{"formula": "MnTiTe2", "sg": "Pbcn", "xc": "HSE06+D3", "theoretical energy gap [eV]": 1.16}
{"formula": "ordered Ge₀.₅Si₀.₅Se₂", "sg": "#7", "xc": "r²SCAN+rVV10", "theoretical energy gap [eV]": 1.80}
{"formula": "SnGeSb2", "sg": "Cm", "case": "no spin", "xc": "r²SCAN+rVV10", "theoretical energy gap [eV]": 0.25}
{"formula": "MoNb₇Te₁₆Ti₂", "sg": "#187", "xc": "DFT (r2SCAN)", "theoretical energy gap [eV]": 0.00}